DFT results

[PBEsol + Kubo-Greenwood] nickel monoaluminide (Pm3̄m), randomly placed interstitial O atoms, 2.8 per 100 lattice sites, atoms at rest, averaged over directions (remark: not checked against measurements; not fully relaxed): electrical resistivity in the T → 0 limit = 32.7 micro-ohm cm, residual resistivity per unit defect concentration = 12 μΩ cm per % of sites